Simulation summary

formula & symmetry & method & remark & result \\
\hline
NbBaO$_{3}$ & #195 & r2SCAN, from the optical spectrum & - & free-carrier plasma frequency ω$_{p}$ 0.36 eV \\
Ti$_{2}$Bi$_{2}$O$_{7}$ & #19 & HSE06, on the structure from r2SCAN+rVV10 & - & high-frequency dielectric constant (HSE06) 5.97 \\
Nb2Be17 & R-3m & DFT-PBEsol & - & volume 8.7 Å3/atom \\
PbHf3O8 & Immm & hybrid DFT (HSE06) & - & volume 12.9 Å3/atom \\
AgTmPo$_{2}$ & #164 & hybrid DFT (HSE06) & 4f levels left out & calculated energy band gap 0.96 eV \\
NiAs-type ScTe & #194 & G0W0 from r2SCAN & - & excited-electron lifetime at 2 eV from one-shot GW 1.5 fs; inelastic mean free path (IMFP) of 2 eV electrons from G₀W₀ 0.4 nm; inelastic mean free path (IMFP) of 5 eV electrons from G₀W₀ 0.6 nm; G0W0 hole lifetime at 2 eV 15.9 fs; G0W0 hole inelastic mean free path at 2 eV 7.3 nm \\
Mo$_{3}$Ta$_{2}$Lu$_{2}$Ca$_{3}$O$_{20}$ & #15 & hybrid DFT (HSE06) & - & calculated min. direct gap 4.80 eV; mass per unit volume 6.26 g/cm^3; signed distance to the hull of all other phases (positive above) 13 meV per atom \\
Ir$_{3}$ScB & #221 & DFT (r2SCAN) & - & ΔH$_{f}$ -0.70 eV per atom \\